Computed values

crystal, symmetry, system, theory, remark, result, experiment
cadmium zinc selenide (CdZnSe2), P-4m2, -, PBEsol+U, without LO-TO splitting, highest zone-center phonon frequency 203 cm⁻¹, -
KNaTa2O6, P4/mmm, -2.4% biaxial strain in the (110) plane, PBE0@PBE, -, calculated smallest direct gap 4.884 eV, -
AlBN2, Cm, -0.8% biaxial strain in the (100) plane, PBEsol, -, volume 8.9 Å³ per atom, -
scandium oxide (Sc2O3), R-3c, -, r2SCAN+rVV10, -, formation energy -3.89 eV per atom, "Sc2O3 (Ia-3): formation enthalpy = -1908 kJ/mol, or -3.9557 eV/atom"
Cs2CdSeSO6, R-3m, R-3m order with 0% unlike pairs, PBE0, -, calculated band gap 5.41 eV, -
potassium bismuth titanium oxide (KBiTi2O6), P4/mmm, at 10 GPa, GW (G₀W₀@PBEsol), -, calculated band gap 3.49 eV, "K0.5Bi0.5TiO3 (alloy, P4mm) at ambient pressure: optical gap = 3.01 eV (ceramic, direct-gap Tauc plot, UV-visible Tauc plot)"
In5PAs4, I-4m2, +3% biaxial strain in the (001) plane, PBE, -, "energy relative to the unstrained cell 10.75 meV/atom; mean in-plane stress, positive in tension 1.944 GPa", -
HfZr2GeO8, I-4, -1% biaxial strain in the (001) plane, MACE-MPA-0 (machine-learned potential), -, volume 11.1 Å³ per atom, -